compound  space group  functional  calculated smallest direct band-gap energy Eg,dir [eV]
BMg3N3  P4/mmm  HSE06 hybrid DFT  1.50